Calculated properties

| formula | space group | theory | result | lab value |
|---|---|---|---|---|
| Ba2SrUO6 | P2_1/c | r2SCANh | calculated direct band gap 3.60 eV; density 6.68 g/cm3; E_compound − E_competing phases -32 meV per atom | - |
| orthorhombic YTiO3 | - | r2SCAN meta-GGA | calculated direct band gap 0.29 eV | band gap = 1.0 eV (perovskite, Mott insulator) |